Simulation summary

When Hf(NEtMe)4 adsorbed on bare InP(110) (undissociated, 0.68 molecules/nm²) is calculated with r²SCAN+rVV10, the deformation energy of the substrate is 0.48 eV, the adsorbate deformation energy is 1.43 eV, the interaction energy between the distorted adsorbate and distorted surface is -4.03 eV and the non-local van der Waals contribution to the adsorption energy is -1.00 eV.
We ran rev-vdW-DF2 on the ZnF/Ir(111) adsorption system and found that its Bader charge on the adsorbate (net) is 0.16 e, its ΔΦ_ads at an area of 1.03 nm² per adsorbate is 0.86 eV and its highest-frequency harmonic mode of the adsorbate is 631 cm^-1.
We ran r²SCAN+rVV10 on HfO₂ in the polar orthorhombic Pca2_1 structure with W replacing 12.5% of the cations and 6.25% of the cation sites left empty for charge compensation (fully relaxed (zero stress), one Hf₂₆W₄O₆₄ SQS realization, single ferroelectric domain, Voigt axes 1 ∥ long lattice vector and 3 ∥ P counted from fluorite) (remark: not checked against measurements) and found that its effective thin-film piezoelectric constant d33,f, clamped in plane, along c is -5.52 pm/V.
We ran optB88-vdW//rev-vdW-DF2 on O-precovered Mo(110) (8.0 O per nm²) with adsorbed MoOI₃ (A = 1.12 nm²) (remark: the same calculation in rev-vdW-DF2 missed its lab check on clean surfaces; the layer rearranges into a higher form than its reference, and a lower one may exist) and found that its energy of adsorption (negative = exothermic) is -4.44 eV.
We ran HSE06 on r²SCAN geometries on an O atom (bonded to 3 Ga; 3.64 Å from the defect) at interstitial H (charge -1; as a hydroxyl; nearest metals Ga at 2.3 Å, In at 2.8 Å, In at 2.9 Å, In at 3.2 Å and In at 3.3 Å) in amorphous InGaZnO4 (remark: such values missed their lab check; a learned potential made the glass; it may ionize in a larger cell; metals trap two of the electrons, and in HSE06 such forms are almost never as stable as charge +1) and found that its ¹⁷O quadrupole coupling C_Q (eQV_zz/h) is 4.03 MHz.
When substitutional Ni at a site 0.7 Å below the Ru(101̄0) surface is calculated with RPBE on rescaled rev-vdW-DF2 geometries (remark: the same calculation in rev-vdW-DF2 missed its lab check on pure metals), the Ni-for-Ru replacement energy (reference states: ferromagnetic solid for Ni, elemental solid for Ru) is 0.02 eV and the impurity segregation energy, E(this site) − E(same site type 4.6 Å deep) is -0.26 eV.
When the reaction Si-H* + TiCl4 → Si-TiCl3* + HCl (ligand exchange on a hydrogen-ended surface) on Si0.5Ge0.5(100)-(2×1), with one H on each dimer atom (1.22 nm² cell) is calculated with transition-state theory on HSE06-D3(BJ)//r²SCAN+rVV10 (remark: not checked against measurements; one random arrangement of the alloy), the log₁₀ of the rate of crossing the barrier from the gas, per free site, in s⁻¹, at p = 1 Torr and T = 100 °C is -9.6, the log₁₀ of the rate of crossing the barrier from the gas, per free site, in s⁻¹, at p = 1 Torr and T = 200 °C is -7.1, the log₁₀ of the rate of crossing the barrier from the gas, per free site, in s⁻¹, at p = 1 Torr and T = 300 °C is -5.5, the log₁₀ of the rate of crossing the barrier from the gas, per free site, in s⁻¹, at p = 1 Torr and T = 400 °C is -4.3, the log10 k_ads→TS (k in s⁻¹) at 100 °C is -5.8 and the log10 k_ads→TS (k in s⁻¹) at 200 °C is -1.9.
We ran ωB97M-V//ωB97X-D3(BJ) on gaseous Zr(NMe2)3⁺ (cation of: tris(dimethylamido)zirconium) and found that its multiplicity of the most stable spin state is 1.
We ran RPBE on r²SCAN geometries on interstitial Ag in cubic CTa [Fm3̄m, No. 225] (remark: not checked against measurements; it pushes an atom of C off its site) and found that its impurity formation energy of Ag with μ_Ag = E_bulk(Ag) is 10.39 eV.
When an extra Li atom in fluorosilicate glass (SiOF) with 7% F (charge +1, mean over cells) is calculated with PBEsol on r²SCAN geometries (remark: not checked against measurements; the glass is a bond-switching model), the activation barrier for moving 10 Å from the ground-state site is 0.62 eV.
When a N-site vacancy paired with a Si dopant on a B site in cubic BN (in the q = +2 charge state) is calculated with DFT (r2SCAN) (remark: such values missed their lab check, which had only other elements), the initial-state chemical shift of the B 1s binding energy with respect to the defect-free host, averaged over 3 atoms located 2.1 Å from the center of the defect is 1.95 eV.
When F₂ adsorbed on α-cristobalite SiO₂(101) with 4.9 Si-CH₃ per nm² (undissociated, 0.61 molecules/nm²) is calculated with r²SCAN+rVV10 (remark: not checked against measurements; at best metastable, as a reacted form is lower in r2SCAN+rVV10), the adsorption energy, defined as E(adsorbate/surface) − E(surface) − E(free adsorbate) is -0.21 eV.
When the gas-phase ligand exchange Pt(CH3)3Cp + BH3 → PtH(CH3)2Cp + BH2CH3 is calculated with PBE0-D3(BJ)//ωB97X-D3(BJ) (remark: not checked against measurements), the enthalpy of reaction at 298 K is -74.2 kJ mol⁻¹.
We ran RPBE//rev-vdW-DF2 on the reaction 3 MoH2Cp2(g) + SiH3N(CH3)2(g) → Mo3Si(s) + 6 CpH(g) + CH3NCH2(g) + 2 H2(g) (remark: this method missed its lab check, putting depositions too far uphill) and found that its E_elec(products) − E_elec(reactants) is -0.41 eV, its reaction free energy ΔG(T = 200 °C, p_i = 1 bar for each gas) is -4.15 eV, its reaction free energy ΔG(T = 300 °C, p_i = 1 bar for each gas) is -4.93 eV and its reaction free energy ΔG(T = 400 °C, p_i = 1 bar for each gas) is -5.69 eV.
We ran r²SCAN+rVV10 on NO adsorbed on silicon (100)-(2×1) terminated with one Cl per dimer atom (undissociated, 0.85 molecules/nm²) (remark: the gap nearly closes, so it's sensitive to the cell and method; at best metastable, as a reacted form is lower in r2SCAN+rVV10) and found that its d_min(N_ads···Cl_surf), nonbonded is 3.33 Å and its largest N-O bond length change upon adsorption is 0.000 Å.
We ran ωB97M-V/SMD//B3LYP-D4 on hydrolysis of the In–O bond in the In₂O₃ cluster model In(OH)F(H₂O)-OIn(OH)₂(H₂O) by H2O in aqueous solution (pure-water hydrolysis, 3 explicit water molecules added) (remark: this method missed its lab check; includes the metal's uptake of water; the metal may hold too few waters; forms with a further bridge, which can be much lower, were left out) and found that its relative Gibbs energy of the pre-reactive complex (25 °C, separated reactants as zero) is -49.6 kJ mol⁻¹, its activation free energy ΔG‡ for breaking the In-O bond at 25 °C (referenced to infinitely separated reactants) is -3.2 kJ mol⁻¹ and its G(product complex) − G(separated reactants) at 25 °C is -10.6 kJ mol⁻¹.
We ran hybrid DFT (HSE06) on a Ga vacancy near the interface of Al2O3 on GaN(0001) (3.4 Å into the GaN from interface 1, the Ga face, (0001), of GaN against Al2O3, at a site bonded to 4 N, Fermi level at the VBM of GaN, against α-Ga) (remark: one site in one model; the defect moves or rebonds away from this site; includes a wider rearrangement of the stack; a hybrid's energy for a metal is a doubtful reference; not checked against measurements) and found that its E^f (q = +1) is 6.38 eV.
When the gas-phase dissociative electron attachment e⁻ + C6F5 → C6F4 (SMILES Fc1c#cc(F)c(F)c1F) + F⁻ (parent molecule: pentafluorophenyl radical) is calculated with r²SCAN-D4//ωB97X-D3(BJ) (remark: not checked against measurements), the 0 K thermochemical limit for the reaction is 0.85 eV.
When a Ni dopant on a Si site in 3C-CSi (N_defect = 1e20 cm^-3, charge state +2, free-carrier scattering omitted) is calculated with PBEsol (partly with r²SCAN force constants) + T-matrix and Boltzmann transport (remark: the same calculation in r2SCAN missed its lab check on dopants that give free carriers; the defect's scattering is probably a little low; from a small supercell, whose images affect the defect strongly), the defect contribution to the mean phonon scattering rate at 2 THz is 0.32 ns⁻¹, the defect contribution to the mean phonon scattering rate at 3 THz is 1.9 ns⁻¹, the defect contribution to the mean phonon scattering rate at 4 THz is 8.3 ns⁻¹, the defect contribution to the mean phonon scattering rate at 6 THz is 260 ns⁻¹, the defect contribution to the mean phonon scattering rate at 8 THz is 100 ns⁻¹ and the defect contribution to the mean phonon scattering rate at 12 THz is 110 ns⁻¹.
We ran scalar-relativistic r²SCAN on the tellurium–xenon neutral-atom pair in isolation (lab energies for Te on stationary Xe, classical scattering off the repulsive wall of the lowest electronic state found) (remark: not checked against measurements) and found that its nuclear contribution to the stopping cross section at 197 eV is 625 eV Å², its nuclear contribution to the stopping cross section at 592 eV is 1160 eV Å², its nuclear contribution to the stopping cross section at 1972 eV is 2150 eV Å² and its nuclear contribution to the stopping cross section at 5916 eV is 3400 eV Å².
When the reaction [C6H13S]* + Ru(EtCp)2 → EtCp* + [C6H13S]Ru(EtCp) (Ru(EtCp)2 = bis(ethylcyclopentadienyl)ruthenium) at a full inhibitor layer of hexanethiol (bound by HexSH → C6H13S* + ½ H2; 5.6 per nm²), less one molecule per cell, on pristine (100) surface of TiN (in-plane cell area 1.78 nm², pressure of the gas 10 Pa) is calculated with transition-state theory on r²SCAN+rVV10 (remark: not checked against measurements; from a constrained structure, not a true saddle; the final products' energy is unknown; with estimated vibrations), the log₁₀ of the net reaction rate per surface site (s⁻¹) at 150 °C, side reactions ignored is -64.2, the log₁₀ of the net reaction rate per surface site (s⁻¹) at 250 °C, side reactions ignored is -52.1 and the log₁₀ of the net reaction rate per surface site (s⁻¹) at 350 °C, side reactions ignored is -43.9.
We ran LC-ωPBE-D3(BJ)/SMD//B3LYP-D4 on the cleavage of the In–O bond by NH₃ in water for the In(OH)₂(H₂O)-OIn(OH)₂(H₂O) cluster model of In₂O₃ (pathway with the entering group first bound to the metal, at 1 M etchant with 3 more explicit waters) (remark: this method missed its lab check; includes the metal's uptake of water; the metal may hold too few waters; forms with a further bridge, which can be much lower, were left out) and found that its relative Gibbs energy of the pre-reactive complex (25 °C, separated reactants as zero) is -33.8 kJ mol⁻¹, its activation free energy from the separated reactants to the first transition state (In–N bond formation) at 25 °C is -7.6 kJ mol⁻¹, its ΔG of the intermediate vs. separated reactants (bond intact, new ligand other than H2O on the metal, 25 °C) is -59.0 kJ mol⁻¹, its Gibbs energy at 25 °C of the second transition state, where the indium–oxygen bond breaks, referenced to infinitely separated reactants is -18.1 kJ mol⁻¹ and its G(product complex) − G(separated reactants) at 25 °C is -29.0 kJ mol⁻¹.
We ran B2GP-PLYP-D3(BJ)//ωB97X-D3(BJ) on the gas-phase dissociative ionization e⁻ + BCl2(NMe2) → BCl2 + NMe2⁺ + 2 e⁻ (remark: not checked against measurements; a ground state's spin is unsure; the ion is taken intact, though it has a lower isomer) and found that its 0 K thermochemical limit for the reaction is 14.15 eV.
We ran r²SCAN + Boltzmann transport with a constant relaxation time on anyuiite (AuPb₂) (crystal structure from r2SCAN) (remark: this method missed its lab check on Hall coefficients for a constant mean free path) and found that its normal Hall coefficient at 295 K (low field along a, negative for n-type conduction) is -1.51 ×10⁻¹⁰ m³/C, its initial slope dρ_H/dB of the ordinary Hall resistivity at 295 K for B ∥ c (negative if electron-like) is 1.32 ×10⁻¹⁰ m³/C and its directionally averaged low-field Hall coefficient R_0 at T = 295 K is -0.564 ×10⁻¹⁰ m³/C.
We ran r²SCAN+rVV10 on polar orthorhombic (Pca21) Hf0.5Zr0.5O2 with Y on 6.25% of the cation sites, Ce on 3.12% of the cation sites and compensating vacancies on 1.56% of the O sites (stress-free, one quasi-random Zr15Hf14Y2CeO63 cell) and found that its theoretical density is 7.910 g/cm3 and its effective polar optical phonon frequency is 298 cm^-1.
We ran r²SCAN with HSE06 band edges on a Mg dopant on a Ge site in rutile GeO₂ [P4₂/mnm, No. 136] (best-case growth conditions for incorporation, μ_Mg = -5.21 eV and μ_Ge = -3.25 eV with the elemental standard states as zero) (remark: not checked against measurements) and found that its E_form at the VBM (q = -2) is 5.96 eV and its formation energy for E_F in the middle of the band gap is 2.21 eV.
We ran one-shot HSE06 on r²SCAN+rVV10 orbitals and geometries on an unsupported (101) nanosheet comprising 8 cationic layers of orthorhombic Pbcn-HfO₂ (orientation given in the axes of a 4.9 × 5.7 × 5.2 Å cell, both faces clean) (remark: not checked against measurements) and found that its γ_surf (mean of both faces) is 1.64 J/m², its total energy relative to the bulk m-phase (P21/c) is 587.4 meV per cation and its parent-crystal ΔE vs. bulk monoclinic (P21/c) is 65.4 meV per cation.
We ran optB88-vdW on rev-vdW-DF2 geometries on an ordered monolayer of the thiol C8H18S (R-SH → RS* + H*, R = octyl, H* on a surface anion) on bare monoclinic ZrO2(-111) (remark: not checked against measurements; a small difference, which magnifies errors; at one density or more, protons moved, so the layer isn't quite the equation's product) and found that its energy change per molecule added on taking the packing density from 2.25 to 4.51 per nm² (negative if energy is released) is -1.6 eV.
We ran LC-ωPBE-D3(BJ)/SMD//B3LYP-D4 with no outer waters on the aqueous conversion of [Zn(C2H3O3)(H2O)4]⁺ (octahedral, singlet, ligand bound by 1 alcohol OH and 1 carboxyl O, protonated at coordinated alcohol O) to [Zn(C2H3O3)(H2O)3]⁺ (trigonal bipyramidal, singlet, ligand bound by 1 alcohol OH and 1 carboxyl O, protonated at coordinated alcohol O) (balanced by liquid water; ligand, in any protonation state: glycolate) (remark: not checked against measurements) and found that its standard free energy change ΔG° at 25 °C is 0.2 kJ mol⁻¹.
When the reaction of [Sn(OH)₄(H₂O)₂] with H⁺ and Cl⁻ in water to give [SnCl(OH)₃(H₂O)₂] and H₂O is calculated with PBE0-D3(BJ)/SMD//B3LYP-D4 with 12 explicit outer waters (remark: not checked against measurements, and ωB97M-V/SMD's mean absolute error on binding constants is 1.8 log units), the common logarithm of the reaction equilibrium constant at 25 °C is 3.5.
When the etch step *AlF3 + HCl(g) → *AlF3-Cl + H (on 1 O) (HCl splitting its H-Cl bond) on fluorinated α-Al2O3(1-102), with 8.2 terminal F and 8.2 bridging F per nm² (in-plane cell area of 1.22 nm²) is calculated with HSE06-D3(BJ)//r²SCAN+rVV10 (remark: the saddle covers only a later part of the step; the surface is metastable, as it has a lower form), the calculated E_g of the thin slab at the TS, surface states included is 7.38 eV.
We ran ωB97X-D3(BJ) on gaseous TeF5⁺ (singlet, cation of: tellurium pentafluoride) and found that its Hirshfeld charge on Te is 1.23 e, its algebraically smallest Hirshfeld charge of an individual fluorine atom is -0.06 e and its max. Hirshfeld charge on one F atom is -0.04 e.